First-principles data

ωB97M-V/C-PCM//B3LYP-D4 gives OH⁻ attack on a SiF3-N(CH3)SiH3 cluster representing SiCN with Si–N bond rupture in aqueous medium (3 further explicit waters, etchant at 1 mol/L, associative path) (remark: this method missed its lab check; in ωB97M-V/SMD it lies below a neighboring minimum, so is no barrier from that side) a Gibbs energy of the third transition state relative to the separated reactants (H transfer, 25 °C) of -28.2 kJ/mol and a Gibbs energy of the fourth transition state relative to the separated reactants (Si-N breaks, 25 °C) of -47.3 kJ/mol.

PBE0-D3(BJ)/SMD//B3LYP-D4 predicts that aqueous In-Sb scission with HCl as the etching species (In(OH)2(H2O)-SbH2 cluster for InSb) (3 further explicit waters, etchant at 1 mol/L, its parts already together, a path on which the metal first binds the new group) (remark: this method missed its lab check; the vibrations don't confirm a saddle; includes the metal's uptake of water; the metal may hold too few waters) has a Gibbs energy of the third transition state relative to the separated reactants (In-Sb breaks, 25 °C) of 20.7 kJ/mol.

ωB97M-V/C-PCM//B3LYP-D4 gives the aqueous reaction of the HF2⁻ ion with TiF3–OSi(OH)3 (a molecular model of titanium silicate) to cleave the Ti–O linkage (3 further explicit waters, etchant at 1 mol/L, a path on which the metal first binds the new group) (remark: this method missed its lab check; in ωB97M-V/SMD it lies below a neighboring minimum, so is no barrier from that side; includes the metal's uptake of water; the metal may hold too few waters; forms with a further bridge, which can be much lower, were left out) a Gibbs energy of the third transition state relative to the separated reactants (H transfer, 25 °C) of -98.9 kJ/mol.

r²SCAN-D4/SMD//B3LYP-D4 gives the aqueous cleavage of the Si-O bond of Si(OSiH3)(OH)F-OSiH3 (a cluster model of SiO2) by water (helped by H3PO4) (3 further explicit waters, etchant at 1 mol/L, associative path) (remark: this method missed its lab check) a Gibbs energy of the third transition state relative to the separated reactants (H transfer, 25 °C) of 41.5 kJ/mol.

LC-ωPBE-D3(BJ)/SMD//B3LYP-D4 gives H3O⁺-mediated Si–C bond hydrolysis in Si(OH)3–CH3 (low-k SiCOH cluster model) in aqueous solution (6 further explicit waters, etchant at 1 mol/L, dissociative path) (remark: this method missed its lab check; no saddle was found, so a constrained structure stands in for it; probably too high, as the hydronium must stay beside the bond) a Gibbs energy of the third transition state relative to the separated reactants (Si-O forms and 3 H transfers, 25 °C) of 151.2 kJ/mol.

r²SCAN-D4/SMD//B3LYP-D4 predicts that the aqueous cleavage of the Al-P bond of Al(OH)2(H2O)-PH2 (a cluster model of AlP) by HCl (3 further explicit waters, etchant at 1 mol/L, its parts already together, a path on which the metal first binds the new group) (remark: this method missed its lab check; in ωB97M-V/SMD it lies below a neighboring minimum, so is no barrier from that side; includes the metal's uptake of water; the metal may hold too few waters) has a Gibbs energy of the third transition state relative to the separated reactants (Al-P breaks, 25 °C) of -68.9 kJ/mol.

r²SCAN-D4/SMD//B3LYP-D4 predicts that Ge–Si oxidation by H2O2(aq) in SiGe modeled as the Ge(SiH3)2(OH)-SiH3 cluster (3 further explicit waters, etchant at 1 mol/L, multistep oxidation) (remark: this method missed its lab check; no saddle was found, so a constrained structure stands in for it) has a Gibbs energy of the third transition state relative to the separated reactants (Ge-Si breaks, 25 °C) of 60.8 kJ/mol.

PBE0-D3(BJ)/SMD//B3LYP-D4 predicts that the aqueous etch step in which water, assisted by NH3, cleaves the Si-Si bond of the Si cluster model SiH2F-SiH3 (3 further explicit waters, etchant at 1 mol/L, associative path) (remark: this method missed its lab check; in ωB97M-V/SMD it lies below a neighboring minimum, so is no barrier from that side) has a Gibbs energy of the third transition state relative to the separated reactants (H transfer, 25 °C) of 24.1 kJ/mol.

PBE0-D3(BJ)/SMD//B3LYP-D4 predicts that NH3-assisted hydrolysis of the Si-H bond in SiH(GeH3)2-H, a SiGe cluster model, in water (3 further explicit waters, etchant at 1 mol/L, associative path) (remark: this method missed its lab check; in ωB97M-V/SMD it lies below a neighboring minimum, so is no barrier from that side) has a Gibbs energy of the third transition state relative to the separated reactants (H transfer, 25 °C) of 85.4 kJ/mol.

ωB97M-V/C-PCM//B3LYP-D4 predicts that the Si-O bond-breaking step in the wet etch of Si(CH3)(OH)2-OSi(OH)3 (low-k organosilicate glass cluster model) by aqueous HF with HCl (3 further explicit waters, etchant at 1 mol/L, its parts already together, associative path) (remark: this method missed its lab check; in ωB97M-V/SMD it lies below a neighboring minimum, so is no barrier from that side) has a Gibbs energy of the third transition state relative to the separated reactants (Si-O breaks and H transfer, 25 °C) of 29.6 kJ/mol.

ωB97M-V/C-PCM//B3LYP-D4 gives the aqueous cleavage of the Ga-N bond of GaF2(H2O)-NHGa(OH)2(H2O) (a cluster model of GaN) by HF2⁻ (3 further explicit waters, etchant at 1 mol/L, a path on which the metal first binds the new group) (remark: this method missed its lab check; no saddle was found, so a constrained structure stands in for it; includes the metal's uptake of water; the metal may hold too few waters; forms with a further bridge, which can be much lower, were left out) a Gibbs energy of the third transition state relative to the separated reactants (Ga-N breaks, 25 °C) of 0.9 kJ/mol.

PBE0-D3(BJ)/SMD//B3LYP-D4 gives the aqueous cleavage of the Hf-O bond of Hf(OH)3-OHf(OH)3 (a cluster model of HfO2) by HF2⁻ (2 further explicit waters, etchant at 1 mol/L, a path on which the metal first binds the new group) (remark: this method missed its lab check; includes the metal's uptake of water; the metal may hold too few waters; forms with a further bridge, which can be much lower, were left out) a Gibbs energy of the third transition state relative to the separated reactants (Hf-F forms, 25 °C) of -75.3 kJ/mol.